ordered Sn0.5Ge0.5O2 [#65], v_O⁰ (next to 2 Ge and 1 Sn), pure-element reservoirs, 24-atom supercell by PBEsol => formation energy E_f 3.89 eV
Ge2SiN4 [I-42d], neutral Ge vacancy, 28-atom cell by PBE => average nearest-neighbor outward relaxation at the defect site 0.061 Å, maximum displacement of a host atom from its unrelaxed position 0.123 Å
S1 Sb8 Se6 Te5, 2D sheet by PBE (remark: doubtful: it includes the strain energy of another functional's geometry) => E_form -0.11 eV atom⁻¹
YTaO4 (yttrium tantalate) [#4], (001)-oriented surface, slab thickness = 5.4 Å by r²SCAN => electron affinity χ 0.81 eV